Computed values

Calculations on a Zn atom (neighbours O at 2.00, 2.00, 2.04 and 2.18 Å; H at 1.88 Å; nearest metal In at 3.14 Å; 1.88 Å from the defect) at two interstitial H from a split H2 (charge 0; as one H on metal and a hydroxyl; the metals nearest to either H are Zn at 1.9 Å, In at 1.9 Å, Ga at 2.4 Å, In at 2.5 Å and Zn at 3.2 Å) in InGaZnO4 in a low-density amorphous state at 4.75 g/cm³ with LAK ΔSCF on r2SCAN geometries (remark: not checked against measurements; a learned potential made the glass) yield a core-level Zn 2p binding-energy shift (relative to its element's mean in the defect-free film) of 0.55 eV.